Crystal & Symmetry & Functional & Remark & Formation energy [eV/atom] & lab value \\
\hline
hexagonal GaInAg$_2$Ti$_2$ & P$\bar{6}$m2, #187 & HSE06 & doubtful: it includes the strain energy of another functional's geometry & -0.1 & - \\
hexagonal MoHfN$_2$ & P$\bar{6}$, #174 & r²SCAN+SOC & - & -1.2 & - \\
tetragonal Ag$_2$ZrHf & P4mm, #99 & LDA & - & -0.2 & - \\
monoclinic Pd$_2$Rb$_4$AsP$_3$ & Pm, #6 & MACE-MPA-0 (machine-learned potential) & - & -0.5 & - \\
orthorhombic AgSr$_2$ & Pnnm, #58 & MACE-MPA-0 (machine-learned potential) & - & -0.2 & - \\
hexagonal AlCu$_2$Zr & P6$_3$/mmc, #194 & r2SCAN & - & -0.4 & - \\
monoclinic ZrHf$_7$O$_4$ & Cm, #8 & r2SCAN & - & -1.9 & - \\
CuInO2 & Pna21 & PBEsol & - & -0.9 & - \\
rhombohedral bismuth(III) telluride & R$\bar{3}$m, #166 & rVV10 & - & -0.2 & formation enthalpy -78.24 kJ/mol, or -0.1622 eV/atom (298 K) \\
MgSnO3 & R3c & TM & - & -2.3 & - \\
tetragonal Bi$_2$MgSrNa$_2$ & P$\bar{4}$m2, #115 & MS-B86bl & - & -0.4 & - \\
orthorhombic NiRhYLa & Amm2, #38 & HSE06 & doubtful: it includes the strain energy of another functional's geometry & -0.6 & - \\
triclinic Te$_2$O$_2$I$_7$Br & P1, #1 & r²SCAN+rVV10 & - & -0.5 & - \\
cubic GaPtNb & F$\bar{4}$3m, #216 & RPA@r²SCAN & - & -0.6 & - \\
tetragonal BAl$_4$N$_2$As$_3$ & I$\bar{4}$m2, #119 & rVV10 & - & -0.5 & - \\
Sr2TiPbO6 & Fm-3m & mBEEF & - & -2.6 & - \\
tetragonal AlMg$_2$AgS$_4$ & I$\bar{4}$2m, #121 & HSE06 & - & -1.2 & - \\
orthorhombic AlInSc$_2$N$_4$ & Cmmm, #65 & PBEsol & - & -1.2 & - \\
tetragonal In$_2$Pt$_2$LaB & P4/mmm, #123 & HSE06 & - & -0.6 & - \\
trigonal Ca$_2$SrBaO$_2$Se$_2$ & P3m1, #156 & HSE06 & - & -2.4 & - \\
monoclinic In$_3$BSbPAs$_2$ & Cm, #8 & HSE06 & - & 0.0 & - \\
CaZnAl & P4/nmm & r2SCAN & - & -0.3 & - \\
Sr2PtPd3 & R-3m & WC & doubtful: it includes the strain energy of another functional's geometry & -0.7 & - \\
rhombohedral GaScF$_6$ & R$\bar{3}$, #148 & LDA & - & -3.5 & - \\
CaTaNO2 & I4/mcm & mBEEF & - & -2.5 & - \\
orthorhombic SnZnPAs & I2$_1$2$_1$2$_1$, #24 & PBEsol & - & -0.2 & - \\
ZnHg3SeTe3 & R3m & PBEsol & - & -0.2 & - \\
monoclinic RhYLi$_2$O$_4$ & P2/m, #10 & PBEsol & - & -2.1 & - \\
trigonal Mo$_3$RuC$_2$N$_2$ & P$\bar{3}$m1, #164 & PBEsol & - & -0.3 & - \\
Mg2SnGe2O8 & C2/m & r2SCAN & - & -2.1 & - \\
tetragonal GaAlAuAgSe$_4$ & I$\bar{4}$, #82 & r2SCAN & - & -0.6 & - \\
orthorhombic Pt$_2$Ti & Cmcm, #63 & PBEsol & - & -0.9 & - \\